First-principles data

1. MoReS4 (molybdenum rhenium sulfide) (C2/m), uniaxially strained by -2% along [001]: r²SCAN+D3(BJ) volume per atom 17.5 Å3/atom